Computed values

In5P3S3 (space group Pmm2) | HSE06 | onset of the high-absorption region (α ≥ 10/μm): 3.197 eV | spectral reflectance at 589 nm: 23.20 % | 589 nm refractive index: 2.856 | k at 589 nm: 0.078 | 193 nm refractive index: 1.952 | k at 193 nm: 2.048
Mg₃Ag₄Al intermetallic (space group I4/mmm, no. 139) | PBEsol | formation energy from the elements: -0.24 eV atom⁻¹
SrBi₂HfSO₅ (space group P1, no. 1) | MACE-MPA-0 (machine-learned potential) | G_VRH: 20.86 GPa | Young's modulus (Voigt–Reuss–Hill average): 55.11 GPa | highest Γ-point phonon frequency of the simulation cell: 583.5 1/cm | ν_H: 0.321 | longitudinal wave speed c_L in a polycrystal: 3.312 km/s | isotropic aggregate V_S: 1.701 km/s
NiAuSn₆ intermetallic (space group C2/m, no. 12) | HSE06 (remark: doubtful: it includes the strain energy of another functional's geometry) | formation energy from the elements: -0.03 eV atom⁻¹
CdCN₂ (space group R-3m, no. 166), Be-for-Cd substitution (Be_Cd), 1 out of 13 | optB86b-vdW (remark: doubtful: it includes the strain energy of another functional's geometry) | energy of substitution: -1.25 eV
Ta2Si (space group I4/mcm), (100) surface, 6.1 Å film | HSE06 | electronic density of states near the Fermi level (within about 0.2 eV): 1.067 states/eV per atom
MoPd₂ intermetallic (space group Cmcm, no. 63) | vdW-DF3-opt1 | electronic density of states near the Fermi level (within about 0.2 eV): 0.573 states/eV per atom
YTaO₄ (yttrium tantalum oxide) (space group I4₁md, no. 109) | PBEsol | average electron effective mass: 0.96 m_0